Simulation summary

SmVO3 (Pnma), (100) surface | r2SCAN+U | adsorption energy of H on an anion: 0.02 eV